Simulation summary

CuMnTeS (space group R3m) by r2SCAN meta-GGA -> rms displacement along one axis at 298 K (Cu) 0.136 Å, rms displacement along one axis at 298 K (Mn) 0.129 Å, rms displacement along one axis at 298 K (Te) 0.121 Å, rms displacement along one axis at 298 K (S) 0.121 Å
LaNiIO₆ (space group P312) by r2SCAN meta-GGA -> rms displacement along one axis at 298 K (La) 0.079 Å, rms displacement along one axis at 298 K (Ni) 0.075 Å, rms displacement along one axis at 298 K (I) 0.063 Å, rms displacement along one axis at 298 K (O) 0.092 Å
ZnTi(SO₄)₃ (space group R3c) by r2SCAN meta-GGA -> rms displacement along one axis at 298 K (Zn) 0.099 Å, rms displacement along one axis at 298 K (Ti) 0.074 Å, rms displacement along one axis at 298 K (S) 0.083 Å, rms displacement along one axis at 298 K (O) 0.125 Å
La₂MnAgAs₂O₂ (space group P4̄m2) by r2SCAN meta-GGA -> rms displacement along one axis at 298 K (La) 0.080 Å, rms displacement along one axis at 298 K (Mn) 0.095 Å, rms displacement along one axis at 298 K (Ag) 0.123 Å, rms displacement along one axis at 298 K (As) 0.102 Å, rms displacement along one axis at 298 K (O) 0.088 Å
Ca₂MnGaS₅ (space group Cmc2₁) by r2SCAN meta-GGA -> rms displacement along one axis at 298 K (Ca) 0.111 Å, rms displacement along one axis at 298 K (Mn) 0.097 Å, rms displacement along one axis at 298 K (Ga) 0.096 Å, rms displacement along one axis at 298 K (S) 0.099 Å
MgMn₃Te₄ (space group P4̄m2) by r²SCAN+rVV10 -> rms displacement along one axis at 298 K (Mg) 0.153 Å, rms displacement along one axis at 298 K (Mn) 0.150 Å, rms displacement along one axis at 298 K (Te) 0.141 Å
Ca₂MoO₅ (space group C2) by r2SCAN meta-GGA -> rms displacement along one axis at 298 K (Ca) 0.088 Å, rms displacement along one axis at 298 K (Mo) 0.079 Å, rms displacement along one axis at 298 K (O) 0.104 Å
CrTiO3 (space group P1) by r²SCAN+U -> rms displacement along one axis at 298 K (Cr) 0.055 Å, rms displacement along one axis at 298 K (Ti) 0.059 Å, rms displacement along one axis at 298 K (O) 0.067 Å
MnSeS (space group R3m) by r²SCAN+rVV10 -> rms displacement along one axis at 298 K (Mn) 0.090 Å, rms displacement along one axis at 298 K (Se) 0.093 Å, rms displacement along one axis at 298 K (S) 0.094 Å
CGSe (space group P3m1) by r2SCAN meta-GGA -> rms displacement along one axis at 298 K (Cu) 0.136 Å, rms displacement along one axis at 298 K (Ga) 0.105 Å, rms displacement along one axis at 298 K (Se) 0.104 Å
MgBeSe₂ (space group Cm) by r2SCAN meta-GGA -> rms displacement along one axis at 298 K (Mg) 0.110 Å, rms displacement along one axis at 298 K (Be) 0.105 Å, rms displacement along one axis at 298 K (Se) 0.094 Å
SrPdWO₆ (space group P312) by r2SCAN meta-GGA -> rms displacement along one axis at 298 K (Sr) 0.093 Å, rms displacement along one axis at 298 K (Pd) 0.069 Å, rms displacement along one axis at 298 K (W) 0.073 Å, rms displacement along one axis at 298 K (O) 0.094 Å
vanadium dioxide fluoride (space group Pnma) by r²SCAN+rVV10 -> rms displacement along one axis at 298 K (V) 0.084 Å, rms displacement along one axis at 298 K (O) 0.104 Å, rms displacement along one axis at 298 K (F) 0.121 Å
Cu₂Ga₂Te₃S (space group C2) by r²SCAN+rVV10 -> rms displacement along one axis at 298 K (Cu) 0.122 Å, rms displacement along one axis at 298 K (Ga) 0.103 Å, rms displacement along one axis at 298 K (Te) 0.096 Å, rms displacement along one axis at 298 K (S) 0.097 Å
LaCuFeO4(O2) (space group P1) by r²SCAN+U -> rms displacement along one axis at 298 K (La) 0.091 Å, rms displacement along one axis at 298 K (Cu) 0.093 Å, rms displacement along one axis at 298 K (Fe) 0.085 Å, rms displacement along one axis at 298 K (O) 0.120 Å
Sr₂ScGaSe₅ (space group Cmc2₁) by r²SCAN+rVV10 -> rms displacement along one axis at 298 K (Sr) 0.108 Å, rms displacement along one axis at 298 K (Sc) 0.096 Å, rms displacement along one axis at 298 K (Ga) 0.100 Å, rms displacement along one axis at 298 K (Se) 0.097 Å